Simulation summary

## MoTe2, doped with 10^20.7 cm⁻³ Nb, grown at 800 °C with anion share 0.6
HSE06 defect energies with mass action results
remark: an upper limit
common logarithm of the compensating charge per cubic centimetre: 12

## CuAlO₂:Mg (N_Mg = 10^20 cm⁻³, T_growth = 1100 °C, anion share = 0.75, Cu share = 1)
VASP (PBEsol) results
common logarithm of the compensating charge per cubic centimetre: 15.95
thermodynamic supersaturation: -0.957 eV

## Cu2O, doped with 10^18 cm⁻³ Na, grown at 900 °C with anion share 0.4 and 10^0 bar of hydrogen
Our DFT code (r²SCAN) results
remark: hydrogen from H2 or its compound with the anion, whichever gives it the lower chemical potential
common logarithm of the compensating charge per cubic centimetre: 16.23

## Si:B (N_B = 10^18.6 cm⁻³, T_growth = 900 °C)
VASP (PBEsol with hybrid band edges) results
remark: an upper limit
common logarithm of the compensating charge per cubic centimetre: 12